trigonal BaMg2BiSb [P3m1, No. 156]
functional: a search for surface states (r2SCAN)
calculated energy range of the band gap covered by surface states: 0.00 eV
calculated intrusion of filled surface bands into the bulk gap: 0.00 eV
calculated energy depth to which empty surface states extend into the bandgap: 0.00 eV

Y2CF2 [P-3m1]
functional: a search for surface states (r2SCAN)
calculated energy range of the band gap covered by surface states: 0.10 eV
calculated intrusion of filled surface bands into the bulk gap: 0.10 eV
calculated energy depth to which empty surface states extend into the bandgap: 0.00 eV